Calculated properties

formula, space group, system, theory, result
tetragonal GaBAs2, #115, +1.2% biaxial strain parallel to (001), DFT (PBE), E_strain 2.899 meV per atom; mean biaxial stress (tension positive) 1.914 GPa
B1 calcium monosulfide, -, "+2% [001] uniaxial strain, lateral dimensions fixed", MACE-MPA-0+D3(BJ) (machine-learned potential), E_strain 3.619 meV per atom; axial stress under uniaxial loading (tensile positive) 2.471 GPa
zinc-blende ZnSe, -, +1.6% biaxial strain parallel to (001), DFT (PBE), E_strain 2.405 meV per atom
argutite (germanium(IV) oxide), -, "(001) plane strained biaxially by -3.6%, remaining dimensions unchanged", PBE+D3(BJ), E_strain 40.75 meV per atom; mean biaxial stress (tension positive) -20.38 GPa
Ti2CGe MAX phase, -, +1% biaxial strain parallel to (0001), MACE-MPA-0 (machine-learned potential), E_strain 2.669 meV per atom; mean biaxial stress (tension positive) 3.131 GPa
KLiTe, P4/nmm, +2% uniaxial strain along [001], vdW-DF-cx, E_strain 0.846 meV per atom; axial stress under uniaxial loading (tensile positive) 0.457 GPa
trigonal ordered In0.5Ga0.5N, #156, "(0001) plane strained biaxially by -3%, remaining dimensions unchanged", DFT-LDA, E_strain 28.38 meV per atom; mean biaxial stress (tension positive) -12.25 GPa
half-Heusler titanium cobalt antimonide, -, +2.4% biaxial strain parallel to (001), WC, E_strain 18.64 meV per atom; mean biaxial stress (tension positive) 7.125 GPa
wurtzite SiGe, P63mc, +3.6% biaxial strain in the (0001) plane, Tersoff (force field), E_strain 32.35 meV per atom; mean biaxial stress (tension positive) 6.386 GPa
rhombohedral GaBAsSb, #160, +2.4% biaxial strain parallel to (0001), DFT (PBE), E_strain 12.62 meV per atom; mean biaxial stress (tension positive) 3.919 GPa
zinc-blende aluminium arsenide, #216, -1.6% uniaxial strain parallel to [001], PBE+D3, E_strain 1.299 meV per atom; axial stress under uniaxial loading (tensile positive) -1.101 GPa
tetragonal B2NAs, #115, -1.5% uniaxial strain parallel to [110], GFN1-xTB (tight binding), E_strain 2.240 meV per atom; axial stress under uniaxial loading (tensile positive) -4.966 GPa
rhombohedral calcium carbodiimide, #166, +1.5% uniaxial strain parallel to [0001], DFT (PBEsol), E_strain 1.684 meV per atom; axial stress under uniaxial loading (tensile positive) 2.583 GPa
fcc Ir, Fm-3m, +1.2% uniaxial strain along [001], GFN1-xTB (tight binding), E_strain 2.190 meV per atom; axial stress under uniaxial loading (tensile positive) 3.308 GPa
galena (PbS), Fm-3m, +1% biaxial strain in the (001) plane, DFT (PBE), E_strain 2.126 meV per atom; mean biaxial stress (tension positive) 1.285 GPa
rock-salt YAs, Fm-3m, -3% biaxial strain in the (001) plane, DFT (PBEsol), E_strain 32.26 meV per atom; mean biaxial stress (tension positive) -7.852 GPa